First-principles data

Formula, Case, Functional, Remark, Indium-115 quadrupolar coupling C_Q [MHz]
a-In–Ga–Zn–O with cation ratio In:Ga:Zn = 5:1:3, "In atom (bonded to 5 O at 2.07 to 2.20 Å), quenched structure 3, no defects", LAK on r2SCAN geometries, "such values missed their lab check, which had only other elements; a learned potential made the glass", -214
amorphous oxide of In and Ga in the atomic ratio 2:1, "In atom (bonded to 4 O at 2.03 to 2.13 Å), quenched structure 2, no defects", LAK on r2SCAN geometries, "such values missed their lab check, which had only other elements; a learned potential made the glass", -197